Calculated properties

a-InGaZnO4 (low density, 4.75 g/cc), Zn atom (neighbours O at 1.91, 1.92 and 1.95 Å; H at 1.77 Å; nearest metal Zn at 2.90 Å; 1.69 Å from the defect) at an O vacancy holding one H (charge -1; as H on metal; the missing O was bonded to 1 In and 3 Zn; nearest metals Zn at 1.7 Å, In at 2.0 Å, Zn at 2.3 Å, Zn at 3.1 Å and Zn at 3.2 Å) by HSE06 ΔSCF on r²SCAN geometries (remark: not checked against measurements; a learned potential made the glass; it may ionize in a larger cell; metals trap two of the electrons, and in HSE06 such forms are almost never as stable as charge +1; without the cell's charged background, about 0.2 eV higher per unit of positive charge) => zinc 2p core-level binding energy minus its mean value in the film without defects 0.10 eV